Computed values

Calculations on a surface O atom (bonded to 3 Hf, and to Ge of the adsorbate; 1.3 Å below the adsorbate-free surface's top heavy atom) beside reacted GeCl4 (split into Cl3Ge (on Hf and O) and Cl (on Hf)) on monoclinic HfO2(-111) hydroxylated to 2.3 bridged and 2.3 terminal OH groups/nm² (surface concentration Γ = 0.76 nm⁻²) with r2SCAN+rVV10 (remark: other products may be lower) yield a min. O-Hf bond distance of 2.14 Å, a maximum O–Hf bond length of 2.48 Å and an interatomic distance of the O-Ge bond (substrate to adsorbate) of 2.03 Å.